Calculations on natroxalate (NaCO₂) with GGA-PBEsol yield a shortest Na–neighbor distance in the first coordination shell of 2.328 angstrom and a maximum distance from Na to its first-shell neighbors of 2.526 angstrom.
With r²SCAN, we obtain for NaMnBi (P4/nmm) (biaxial ε∥ = +1.5%, (110) plane) (remark: doubtful) a shortest Na–neighbor distance in the first coordination shell of 3.304 angstrom and a maximum distance from Na to its first-shell neighbors of 3.491 angstrom.
With GGA-PBE, we obtain for Na₅Sb₅P₆H₂ (Cm) a shortest Na–neighbor distance in the first coordination shell of 2.443 angstrom and a maximum distance from Na to its first-shell neighbors of 3.770 angstrom.
Calculations on Na₂HPO₄ (P2₁) with r²SCAN yield a shortest Na–neighbor distance in the first coordination shell of 2.272 angstrom and a maximum distance from Na to its first-shell neighbors of 2.775 angstrom.
Calculations on hexagonal antiperovskite NaBa₃N (+3% shear, axes [0001] and [1-100]) with r²SCAN (remark: doubtful: the cell may not be fully relaxed) yield a shortest Na–neighbor distance in the first coordination shell of 4.267 angstrom and a maximum distance from Na to its first-shell neighbors of 4.604 angstrom.
Calculations on NaLi₂F₃ (P2/m) with GGA-PBEsol yield a shortest Na–neighbor distance in the first coordination shell of 2.159 angstrom and a maximum distance from Na to its first-shell neighbors of 2.197 angstrom.
Calculations on KNaPt₄Se₃S₃ (Cm) with GGA-PBE yield a shortest Na–neighbor distance in the first coordination shell of 3.049 angstrom and a maximum distance from Na to its first-shell neighbors of 3.146 angstrom.
Calculations on NaCrSe₂ (C2/m) with GGA-PBE (remark: not the ground state) yield a shortest Na–neighbor distance in the first coordination shell of 2.994 angstrom and a maximum distance from Na to its first-shell neighbors of 2.996 angstrom.